| Formula | Space group | System | Method | Remark | Result |
|---|---|---|---|---|---|
| Tl2SeBr6 | I4/m, no. 87 | (101) facet, film thickness 11.8 Å | r2SCAN meta-GGA | - | ionization energy 6.87 eV |
| MgScZn3 | P2_1/m, no. 11 | neutral Mg antisite on the Zn site (3-fold site), supercell of 40 atoms | HSE06 hybrid DFT | - | density of states within about 0.4 eV of the Fermi level 0.385 states/eV per atom |
| La2Zn2SiGe | C2/m | - | r2SCAN meta-GGA | - | formation energy -0.76 eV/atom |
| Pb2CdS3 | Imm2, no. 44 | (100) facet, film thickness 10.6 Å | DFT-LDA | doubtful: it includes the strain energy of another functional's geometry | surface energy 0.63 J/m2 |